DFT results

Compound & Symmetry & Case & Functional & Remark & Result \\
\hline
K2PuCl6 & C2/m & (110) surface, 17.6 Å film & DFT-PBEsol & - & largest on-site spin moment 3.954 Bohr magnetons \\
Y$_3$Pd$_2$Ga$_3$Ge(10$\bar{1}$0) surface & P$\bar{6}$2m & t$_{film}$ = 12.7 Å & DFT (LDA) & doubtful: it includes the strain energy of another functional's geometry & surface energy γ 1.64 J m⁻² \\
ZnHg$_3$S$_2$Se$_2$ & C2 & - & DFT-r2SCAN & doubtful: it includes the strain energy of another functional's geometry & ΔE$_f$ -0.42 eV per atom \\
CsRbAuP & Amm2 & Te substitutional on P (6-fold site), 1 out of 8 & DFT-r2SCAN & doubtful & substitutional energy 0.05 eV \\
InAl$_4$P$_5$ & Cm & Si substitutional on In, 1 out of 5 & DFT-PBEsol & - & substitutional energy 0.80 eV \\
RbNaCd$_2$Bi$_2$ & P4mm & - & SCAN & - & atomic volume 33.8 A^3/atom \\
Pb4Sn4Se2Te5S & C2/m & - & DFT-PBEsol & - & ΔE$_f$ -0.37 eV per atom \\
LaCrF$_6$ & Fm$\bar{3}$m & - & optPBE-vdW & - & net spin moment 0.38 μB/atom \\
Ga5NP4 & Imm2 & - & DFT (LDA) & - & calculated minimum vertical band gap 0.295 eV \\
BeAl$_2$SiN$_4$ & I$\bar{4}$2m & Zn substitutional on Al, 1 out of 16 & DFT-PBEsol & - & substitutional energy 4.45 eV \\
NbW2Ge2Si4 & I4mm & - & DFT-PBEsol & - & ΔE$_f$ -0.37 eV per atom \\
CeNi$_9$Si$_2$ & I4$_1$/amd & neutral Si on the Ni site (10-fold site), supercell size: 24 atoms, reference: pure elements & DFT-r2SCAN & - & defect formation energy -0.70 eV \\
LaYSbO$_2$ & I4mm & - & MACE-MPA-0 (machine-learned potential) & without LO-TO splitting & highest-frequency Γ mode without LO–TO splitting 473 cm^-1 \\
FeNi$_2$W & P4/mmm & - & DFT-PBEsol & - & atomic volume 11.4 A^3/atom \\
ScGeSb$_3$Te$_7$ & P3m1 & neutral Te vacancy defect (site 7 of 7), simulation box of 36 atoms & DFT-HSE06 & - & calculated widest band gap in the vicinity of the Fermi level 0.273 eV; calculated E$_{gap}$ (HOMO-LUMO) 0.000 eV \\
Mg$_{13}$Co & C2/m & neutral Mg vacancy defect (site 1 of 5), simulation box of 28 atoms & r2SCAN-L & - & DOS within ~0.4 eV of E$_F$ 0.451 states/eV per atom \\
Cu2WO4 & P-1 & Ca substituting for Cu (site 1 of 5), 1 in 8 & vdW-DF & doubtful & total spin moment per cell 0.001 Bohr magnetons; largest on-site spin moment 0.000 Bohr magnetons \\
SrAu$_3$(11$\bar{2}$0) surface & R$\bar{3}$m & t$_{film}$ = 9.3 Å & vdW-DF3-opt1 & - & DOS within ~0.2 eV of E$_F$ 0.285 states/eV per atom \\
famatinite Cu$_3$SbS$_4$ & I$\bar{4}$2m & Ga substitutional on Cu (site 2 of 2), 1 out of 12 & SOGGA & - & DOS within ~0.4 eV of E$_F$ 0.369 states/eV per atom \\
Ir2PdSi2 & P4/mbm & - & r2SCAN+SOC & - & DOS within ~0.2 eV of E$_F$ 0.327 states/eV per atom \\
Mo$_3$VS$_6$Se$_2$ & Cm & - & PBEsol+DMFT & - & max. long-lived d moment (PM state) 0.258 Bohr magnetons; largest unscreened (instantaneous) d-shell local moment 1.793 Bohr magnetons \\
Zr$_8$Au(001) surface & I4/mmm & t$_{film}$ = 6.3 Å & DFT-PBEsol & - & E$_{vac}$ − E$_F$ 3.76 eV \\
HfZrCN(100) surface & I$\bar{4}$m2 & t$_{film}$ = 4.6 Å & DFT-HSE06 & doubtful: it includes the strain energy of another functional's geometry & surface energy γ 1.80 J m⁻² \\
Mg$_2$AuAg & Fm$\bar{3}$m & - & DFT (LDA) & doubtful: it includes the strain energy of another functional's geometry & ΔE$_f$ -0.46 eV per atom \\
Hf$_2$TiGa$_2$ & P4/mbm & Si substitutional on Ga, 1 out of 12 & DFT-r2SCAN & - & lattice parameter a 6.972 angstrom; unit cell dimension c 3.758 angstrom; average distance from the impurity site to the 9 nearest atoms 2.723 angstrom; atomic volume change ΔΩ/Ω$_0$ -0.628 % \\
Fr$_2$WOCl$_5$(100) surface & I4mm & t$_{film}$ = 7.1 Å & DFT-HSE06 & - & E$_{vac}$ − E$_F$ 4.62 eV \\
Sr2BiSbO6 & R3 & - & DFT-r2SCAN & - & atomic volume 15.6 A^3/atom \\
Sr$_2$CaAg$_3$(10$\bar{1}$0) surface & P$\bar{3}$m1 & t$_{film}$ = 9.3 Å & DFT-HSE06 & - & E$_{vac}$ − E$_F$ 2.73 eV \\
FeOs$_2$RuAl$_8$ & Pm & - & DFT-r2SCAN & - & DOS within ~0.4 eV of E$_F$ 0.284 states/eV per atom; spin polarisation near the Fermi level 15.86 %; largest on-site spin moment 1.663 Bohr magnetons; mixing energy relative to OsRuAl$_4$ and FeOsAl$_4$ in the Pmc21 structure -8.037 meV atom⁻¹ \\
MgZr$_2$Rh & P4mm & - & v2-sregTM & - & calculated E$_g$ 0.00 eV \\
RaCuB$_2$O$_5$ & C2 & - & GAM & - & calculated widest band gap in the vicinity of the Fermi level 2.169 eV; calculated E$_{gap}$ (HOMO-LUMO) 0.611 eV \\
Fr$_2$TaOCl$_5$(100) surface & I4mm & t$_{film}$ = 14.2 Å & SOGGA & doubtful: it includes the strain energy of another functional's geometry & surface energy γ 0.07 J m⁻² \\